GaCuV2 (P21/m, #11), (010) slab, d_slab = 6.2 Å by HSE06 -> electron work function 3.87 eV
LaHCl2 (R3m) by HSE06+D3 -> calculated band gap Eg 5.74 eV
V2PtSe6 (C2/m, #12), atomically thin sheet, 2 ML by r²SCAN+D3(BJ) -> cleavage energy 0.50 J m⁻²
V2ZrCaO8 (I-4m2, #119) by r2SCAN -> heat of formation -3.10 eV atom⁻¹
Ac2NOCl (P3m1), neutral N vacancy, 30-atom cell by r2SCAN -> total magnetization of the cell 1 Bohr magnetons, maximum site-projected spin moment 0.035 Bohr magnetons
CdHg2Te3 (Cc), (010) surface, 13.8 Å film by HISS (remark: doubtful: it includes the strain energy of another functional's geometry) -> E_surf 0.22 J m⁻²
MgLaZn2In (I-4m2) by r²SCAN+SOC -> density of states within about 0.4 eV of the Fermi energy 0.497 states/eV per atom
CdZn3Mg4Te8 (C2, #5) by PET-OMat-S+D3(BJ) (machine-learned potential) -> heat of formation -0.58 eV atom⁻¹
CuPdV2 (P4/mmm, #123), neutral palladium antisite on the vanadium site, 32-atom host supercell, chemical potentials taken from the elemental phases by PBEsol -> ΔEf -0.14 eV
Cu2CaSiSe3Te (Cm, #8) by HSE06 -> cell length a 8.567 Å, b lattice parameter 8.961 Å, c-axis length 6.508 Å, density 4.711 g/cm³, average distance from each atom to its closest neighbor 2.421 Å, average distance from Ca to its 4 nearest neighbors 2.954 Å
MoWSSe3 (P2/m, #10), atomically thin sheet, 1L by HSE06+D3 -> calculated band gap Eg 2.08 eV
OsFrF6 (R-3, #148), (11-20) slab, d_slab = 8.1 Å by r²SCAN+D3(BJ)-ATM (remark: doubtful: it includes the strain energy of another functional's geometry) -> E_surf 0.14 J m⁻²